Formula  Case  Functional  Remark  Result
an adlayer of CH on Si-terminated IrSi(011) (axes b < a < c)  1.57 nm² cell  rev-vdW-DF2  not checked against measurements; the surface itself rearranges; lies above a mixture of thinner and denser layers in rev-vdW-DF2  adsorbate formation energy averaged over the layer, 2.5 nm⁻², with chemical potentials set by CH4(g) and H2(g) 1.74 eV; adsorbate formation energy averaged over the layer, 5.1 nm⁻², with chemical potentials set by CH4(g) and H2(g) 1.74 eV
an adlayer of atomic H on Al/Co-terminated CoAl(110)  0.91 nm² cell  RPBE//rev-vdW-DF2  not checked against measurements  mean reaction energy per adsorbate for forming the adlayer from H2(g), at 17.6 nm⁻² -0.33 eV; mean reaction energy per adsorbate for forming the adlayer from H2(g), at 19.7 nm⁻² -0.25 eV; mean reaction energy per adsorbate for forming the adlayer from H2(g), at 21.9 nm⁻² -0.16 eV; mean reaction energy per adsorbate for forming the adlayer from H2(g), at 23.0 nm⁻² -0.11 eV
O-covered Pt(111) surface (atomic O adlayer)  surface cell area 1.29 nm²  r²SCAN+rVV10//rev-vdW-DF2  lies above a mixture of thinner and denser layers in rev-vdW-DF2  mean reaction energy per adsorbate for forming the adlayer from O2(g), at 12.4 nm⁻² -0.68 eV; mean reaction energy per adsorbate for forming the adlayer from O2(g), at 13.2 nm⁻² -0.60 eV
layer of adsorbed N(CH3)2 on aluminum-terminated Al3Ti (110)  surface cell area 1.4 nm²  optB88-vdW//rev-vdW-DF2  not checked against measurements  ΔE_f per adsorbate at θ = 0.7 nm⁻² (ref. CH4(g), NH3(g), H2(g)) 0.66 eV; ΔE_f per adsorbate at θ = 1.4 nm⁻² (ref. CH4(g), NH3(g), H2(g)) 0.66 eV; ΔE_f per adsorbate at θ = 2.1 nm⁻² (ref. CH4(g), NH3(g), H2(g)) 0.68 eV; ΔE_f per adsorbate at θ = 2.9 nm⁻² (ref. CH4(g), NH3(g), H2(g)) 0.73 eV; ΔE_f per adsorbate at θ = 3.6 nm⁻² (ref. CH4(g), NH3(g), H2(g)) 0.78 eV; ΔE_f per adsorbate at θ = 4.3 nm⁻² (ref. CH4(g), NH3(g), H2(g)) 0.85 eV
CHC(ads) on Cu(111)  surface cell area 0.9 nm²  RPBE//rev-vdW-DF2  at best metastable in rev-vdW-DF2  adsorbate formation energy averaged over the layer, 10.0 nm⁻², with chemical potentials set by CH4(g) and H2(g) 5.05 eV
layer of adsorbed C2H5 on aluminum-terminated RuAl (100)  surface cell area 1.07 nm²  RPBE//rev-vdW-DF2  not checked against measurements  adsorbate formation energy averaged over the layer, 8.4 nm⁻², with chemical potentials set by CH4(g) and H2(g) 2.21 eV; adsorbate formation energy averaged over the layer, 9.3 nm⁻², with chemical potentials set by CH4(g) and H2(g) 2.53 eV
an adlayer of atomic Si on Ru(10-11)  0.93 nm² cell  optB88-vdW//rev-vdW-DF2  -  adsorbate formation energy averaged over the layer, 17.3 nm⁻², with chemical potentials set by SiH4(g) and H2(g) -0.92 eV; adsorbate formation energy averaged over the layer, 19.4 nm⁻², with chemical potentials set by SiH4(g) and H2(g) -0.79 eV
F-covered Rh(211) surface (atomic F adlayer)  surface cell area 1.07 nm²  rev-vdW-DF2  the surface itself rearranges; may be far too high, as forms that rebuild the surface were set aside  mean reaction energy per adsorbate for forming the adlayer from F2(g), at 22.5 nm⁻² -1.97 eV
N/NiAl(110) adlayer system with atomic N on the mixed Al/Ni termination  surface cell area 0.94 nm²  rev-vdW-DF2  not checked against measurements; lies above a mixture of thinner and denser layers in rev-vdW-DF2  mean reaction energy per adsorbate for forming the adlayer from N2(g), at 4.3 nm⁻² -0.09 eV
overlayer of NH2 on Si-terminated C49-TiSi2(021) (a < c < b setting)  surface cell area 1.36 nm²  RPBE//rev-vdW-DF2  not checked against measurements; the surface itself rearranges  adsorbate formation energy averaged over the layer, 11.1 nm⁻², with chemical potentials set by NH3(g) and H2(g) -0.16 eV; adsorbate formation energy averaged over the layer, 11.8 nm⁻², with chemical potentials set by NH3(g) and H2(g) -0.08 eV; adsorbate formation energy averaged over the layer, 12.5 nm⁻², with chemical potentials set by NH3(g) and H2(g) 0.02 eV; adsorbate formation energy averaged over the layer, 14.7 nm⁻², with chemical potentials set by NH3(g) and H2(g) 0.23 eV
an adlayer of N(CH3)2 on Mo/N-terminated β-Mo2N(001)  1.08 nm² cell  rev-vdW-DF2  not checked against measurements  ΔE_f per adsorbate at θ = 6.5 nm⁻² (ref. CH4(g), NH3(g), H2(g)) 1.50 eV
adsorbed CN layer on the Si-terminated (210) surface of HfSi (lattice constants b < c < a)  surface cell area 1.07 nm²  optB88-vdW//rev-vdW-DF2  not checked against measurements  ΔE_f per adsorbate at θ = 0.9 nm⁻² (ref. CH4(g), NH3(g), H2(g)) 1.75 eV; ΔE_f per adsorbate at θ = 1.9 nm⁻² (ref. CH4(g), NH3(g), H2(g)) 1.83 eV; ΔE_f per adsorbate at θ = 3.7 nm⁻² (ref. CH4(g), NH3(g), H2(g)) 1.87 eV; ΔE_f per adsorbate at θ = 5.6 nm⁻² (ref. CH4(g), NH3(g), H2(g)) 2.00 eV; ΔE_f per adsorbate at θ = 13.1 nm⁻² (ref. CH4(g), NH3(g), H2(g)) 3.12 eV
atomic F adsorbed on Ru/Si-terminated RuSi(110) (CsCl structure)  surface cell area 0.97 nm²  optB88-vdW//rev-vdW-DF2  not checked against measurements; the surface itself rearranges; at best metastable in rev-vdW-DF2; lies above a mixture of thinner and denser layers in rev-vdW-DF2; may be far too high, as forms that rebuild the surface were set aside  mean reaction energy per adsorbate for forming the adlayer from F2(g), at 14.4 nm⁻² -3.29 eV; mean reaction energy per adsorbate for forming the adlayer from F2(g), at 15.4 nm⁻² -3.33 eV
an adlayer of atomic B on Mo(111)  1.2 nm² cell  rev-vdW-DF2  the surface itself rearranges  adsorbate formation energy averaged over the layer, 14.1 nm⁻², with chemical potentials set by BH3(g) and H2(g) -1.72 eV
F/Ti5Si3(0001) adlayer system with atomic F on the mixed Si/Ti termination  surface cell area 1.44 nm²  RPBE//rev-vdW-DF2  not checked against measurements; the surface itself rearranges; its magnetic state may differ from rev-vdW-DF2's  mean reaction energy per adsorbate for forming the adlayer from F2(g), at 14.6 nm⁻² -3.57 eV
OH(ads) on Ir(111)  surface cell area 1.03 nm²  RPBE//rev-vdW-DF2  at best metastable in rev-vdW-DF2; lies above a mixture of thinner and denser layers in rev-vdW-DF2  adsorbate formation energy averaged over the layer, 3.9 nm⁻², with chemical potentials set by H2O(g) and H2(g) 0.48 eV; adsorbate formation energy averaged over the layer, 9.7 nm⁻², with chemical potentials set by H2O(g) and H2(g) 0.46 eV
atomic phosphorus adsorbed as a layer on Si-terminated tetragonal MoSi2(112)  surface cell area 1.24 nm²  optB88-vdW//rev-vdW-DF2  not checked against measurements; the surface itself rearranges; at best metastable in rev-vdW-DF2; may be far too high, as forms that rebuild the surface were set aside  adsorbate formation energy averaged over the layer, 16.9 nm⁻², with chemical potentials set by PH3(g) and H2(g) -0.13 eV
atomic O adlayer on Si-terminated NiSi2(111)  surface cell area 1.15 nm²  RPBE//rev-vdW-DF2  not checked against measurements; the surface itself rearranges; at best metastable in rev-vdW-DF2; may be far too high, as forms that rebuild the surface were set aside  mean reaction energy per adsorbate for forming the adlayer from O2(g), at 11.3 nm⁻² -2.62 eV; mean reaction energy per adsorbate for forming the adlayer from O2(g), at 13.0 nm⁻² -2.16 eV
an adlayer of EtCp on Ni/Si-terminated NiSi(010) (axes b < a < c)  1.73 nm² cell  optB88-vdW//rev-vdW-DF2  not checked against measurements; lies above a mixture of thinner and denser layers in rev-vdW-DF2  adsorbate formation energy averaged over the layer, 4.0 nm⁻², with chemical potentials set by CH4(g) and H2(g) 6.31 eV
adlayer of EtCp on Co/Si-terminated CoSi(100)  surface cell area 1.56 nm²  optB88-vdW//rev-vdW-DF2  not checked against measurements; lies above a mixture of thinner and denser layers in rev-vdW-DF2  adsorbate formation energy averaged over the layer, 3.2 nm⁻², with chemical potentials set by CH4(g) and H2(g) 6.13 eV
layer of NH adsorbed on the scandium/silicon-terminated (010) facet of ScSi (indexed with c < a < b)  surface cell area 1.16 nm²  RPBE//rev-vdW-DF2  not checked against measurements; lies above a mixture of thinner and denser layers in rev-vdW-DF2  adsorbate formation energy averaged over the layer, 6.9 nm⁻², with chemical potentials set by NH3(g) and H2(g) -0.11 eV; adsorbate formation energy averaged over the layer, 12.0 nm⁻², with chemical potentials set by NH3(g) and H2(g) 0.06 eV
C/CoSi2(110) adlayer system with atomic C on the mixed Co/Si termination  surface cell area 1.21 nm²  RPBE//rev-vdW-DF2  not checked against measurements; the surface itself rearranges; may be far too high, as forms that rebuild the surface were set aside  adsorbate formation energy averaged over the layer, 7.4 nm⁻², with chemical potentials set by CH4(g) and H2(g) 2.82 eV; adsorbate formation energy averaged over the layer, 8.2 nm⁻², with chemical potentials set by CH4(g) and H2(g) 2.82 eV
layer of adsorbed (CH3)3CN on silicon-terminated Mo5Si3 (110)  surface cell area 1.01 nm²  rev-vdW-DF2  not checked against measurements; the surface itself rearranges; at best metastable in rev-vdW-DF2; a forced packing, past saturation  ΔE_f per adsorbate at θ = 6.0 nm⁻² (ref. CH4(g), NH3(g), H2(g)) 4.13 eV
an adlayer of NH2 on N-terminated ε-TaN(10-11)  1.12 nm² cell  rev-vdW-DF2  not checked against measurements  adsorbate formation energy averaged over the layer, 0.9 nm⁻², with chemical potentials set by NH3(g) and H2(g) -1.95 eV; adsorbate formation energy averaged over the layer, 3.6 nm⁻², with chemical potentials set by NH3(g) and H2(g) -1.90 eV; adsorbate formation energy averaged over the layer, 7.1 nm⁻², with chemical potentials set by NH3(g) and H2(g) -1.48 eV; adsorbate formation energy averaged over the layer, 8.9 nm⁻², with chemical potentials set by NH3(g) and H2(g) -1.24 eV; adsorbate formation energy averaged over the layer, 9.8 nm⁻², with chemical potentials set by NH3(g) and H2(g) -1.09 eV; adsorbate formation energy averaged over the layer, 10.7 nm⁻², with chemical potentials set by NH3(g) and H2(g) -0.94 eV